[PBEsol] In2Lu2N7Sc3 [R3m]: Debye temperature derived from elastic moduli = 564.1 K
[PBEsol] In6PAs4Sb [Pmm2]: Debye temperature derived from elastic moduli = 232.9 K
[MACE-MPA-0 (machine-learned potential)] BIn3NP3 [Cm]: Debye temperature derived from elastic moduli = 242.8 K
[HSE03] AlCdIr2 [P4/mmm]: Debye temperature derived from elastic moduli = 349.0 K
[GFN1-xTB (tight binding)] Al3As2P [Cmc2_1]: Debye temperature derived from elastic moduli = 366.6 K
[PBEsol] InLaPdPt [R3m]: Debye temperature derived from elastic moduli = 214.7 K
[HISS] AuNiYZn [R3m]: Debye temperature derived from elastic moduli = 238.8 K
[PBEsol] Ni2SnIn [P4/mmm]: Debye temperature derived from elastic moduli = 254.6 K
[MACE-MPA-0 (machine-learned potential)] CuNi2Si [P4/mmm]: Debye temperature derived from elastic moduli = 465.1 K
[PBEsol] BeS6Zn5 [P3m1]: Debye temperature derived from elastic moduli = 380.8 K
[PBEsol] O2SSb2 [Pnnm]: Debye temperature derived from elastic moduli = 315.5 K
[GFN1-xTB (tight binding)] Ga3AlP3N [Amm2]: Debye temperature derived from elastic moduli = 389.2 K
[PBEsol] AsGa2InSb2 [Imm2]: Debye temperature derived from elastic moduli = 246.6 K
[PET-MAD-S 1.6 (machine-learned potential)] As4Ga4InP [Imm2]: Debye temperature derived from elastic moduli = 316.3 K
[PBEsol] AuBiMg [P3m1]: Debye temperature derived from elastic moduli = 106.0 K
[PBEsol] AuFRb2 [R-3m]: Debye temperature derived from elastic moduli = 127.4 K